DFT results

Formula	Symmetry	Case	Method	ΔE_f [eV]
CdAg₂SiTe₂Se₂	C2	neutral Ag vacancy defect, Ag-rich	r2SCAN+rVV10	0.3